First-principles data

According to PET-MAD-S 1.6 (machine-learned potential), the (100) surface of LaRh2Si2 [I4/mmm] (6.1 Å film) has a surface energy of 1.8 J/m². At the PBEsol level, the (001) surface of CuPtSb [Cmce] (9.7 Å film) shows a surface energy of 1.5 J/m².